[rVV10] monoclinic Bi4Cl4OSSe2 (Cm, No. 8), +3% axial strain in the [001] direction: calculated minimum direct band gap = 1.504 eV